Calculated properties

One triplet O2 molecule in amorphous phase of La$_{2}$Si$_{2}$O$_{7}$ (in the limiting constriction of one cell, whose centre lies 1.75 Å from the nearest atom of the undistorted network, shortest contact 2.45 Å for O···O) was studied in r2SCAN+rVV10 (remark: a learned potential made the glass; bonds of the glass change; the search can miss sites where the gas takes an electron or reacts; the barrier is only a lower bound for its path; a lower path may be missing), where its diffusion jump length λ equals 0.9 Å, its largest net host-atom displacement for the hop across the barrier equals 0.3 Å, its E$_{m}$ of that single hop from its higher-energy site (coarser settings) equals 0.01 eV and its energy barrier for that single jump from its lower-energy side at coarser settings equals 0.11 eV.
One N2 molecule in amorphous GeSe (at one cell's bottleneck, in a ring of 11 Ge and 5 Se atoms, centred 1.8 Å from the nearest atom of the undisturbed glass, closest contact N to Se 2.88 Å) was studied in r2SCAN+rVV10 (remark: a learned potential made the glass; the top is approximate, as no saddle converged), where its diffusion jump length λ equals 4.6 Å, its largest net host-atom displacement for the hop across the barrier equals 0.8 Å, its E$_{m}$ of that single hop from its higher-energy site (coarser settings) equals 0.43 eV and its energy barrier for that single jump from its lower-energy side at coarser settings equals 1.13 eV.
Within r2SCAN+rVV10, one NO molecule in amorphous phase of TiSi$_{2}$O$_{6}$ (at one cell's bottleneck, in a ring of 3 Ti, 4 Si and 7 O atoms, centred 1.97 Å from the nearest atom of the undisturbed glass, closest contact N to O 2.40 Å) (remark: a learned potential made the glass; the search can miss sites where the gas takes an electron or reacts) is found to have a diffusion jump length λ of 5.0 Å, a largest net host-atom displacement for the hop across the barrier of 0.1 Å, an E$_{m}$ of that single hop from its higher-energy site (coarser settings) of 0.65 eV and an energy barrier for that single jump from its lower-energy side at coarser settings of 0.88 eV.
Within r2SCAN+rVV10, one HCl molecule in amorphous GeSe2 (at one cell's bottleneck, centred 2.19 Å from the nearest atom of the undisturbed glass, closest contact H to Se 2.04 Å) (remark: a learned potential made the glass) is found to have a diffusion jump length λ of 5.2 Å, a largest net host-atom displacement for the hop across the barrier of 1.4 Å, an E$_{m}$ of that single hop from its higher-energy site (coarser settings) of 0.02 eV and an energy barrier for that single jump from its lower-energy side at coarser settings of 0.79 eV.
Within r2SCAN+rVV10, one N2 molecule in amorphous phase of Ga$_{2}$O$_{3}$ (at one cell's bottleneck, in a ring of 6 Ga and 6 O atoms, centred 1.16 Å from the nearest atom of the undisturbed glass, closest contact N to O 2.31 Å) (remark: a learned potential made the glass; bonds of the glass change; for the intact gas, which may also react with the glass; a lower path may be missing) is found to have a diffusion jump length λ of 5.8 Å, a largest net host-atom displacement for the hop across the barrier of 0.6 Å, an E$_{m}$ of that single hop from its higher-energy site (coarser settings) of 2.64 eV and an energy barrier for that single jump from its lower-energy side at coarser settings of 3.93 eV.
Within r2SCAN+rVV10, one N2 molecule in amorphous phase of MgSiO$_{3}$ (at one cell's bottleneck, in a ring of 3 Mg, 3 Si and 6 O atoms, centred 1.32 Å from the nearest atom of the undisturbed glass, closest contact N to Mg 2.33 Å) (remark: a learned potential made the glass; bonds of the glass change; a lower path may be missing; the top is approximate, as no saddle converged) is found to have a diffusion jump length λ of 3.5 Å, a largest net host-atom displacement for the hop across the barrier of 2.0 Å, an E$_{m}$ of that single hop from its higher-energy site (coarser settings) of 0.32 eV and an energy barrier for that single jump from its lower-energy side at coarser settings of 2.96 eV.
Within r2SCAN+rVV10, one N2 molecule in amorphous GeS2 (at one cell's bottleneck, in a ring of 9 Ge and 9 S atoms, centred 2.42 Å from the nearest atom of the undisturbed glass, closest contact N to S 3.11 Å) (remark: a learned potential made the glass; the energy may include a settling of the glass) is found to have a diffusion jump length λ of 8.1 Å, a largest net host-atom displacement for the hop across the barrier of 0.2 Å, an E$_{m}$ of that single hop from its higher-energy site (coarser settings) of 0.47 eV and an energy barrier for that single jump from its lower-energy side at coarser settings of 0.56 eV.
Within r2SCAN+rVV10, one Ar atom in amorphous phase of Hf$_{2}$Si$_{2}$O$_{5}$N$_{2}$ (at one cell's bottleneck, in a ring of 2 Hf, 4 Si, 2 N and 4 O atoms, centred 1.83 Å from the nearest atom of the undisturbed glass, closest contact Ar to O 2.43 Å) (remark: a learned potential made the glass) is found to have a diffusion jump length λ of 5.9 Å, a largest net host-atom displacement for the hop across the barrier of 0.6 Å, an E$_{m}$ of that single hop from its higher-energy site (coarser settings) of 1.60 eV and an energy barrier for that single jump from its lower-energy side at coarser settings of 2.90 eV.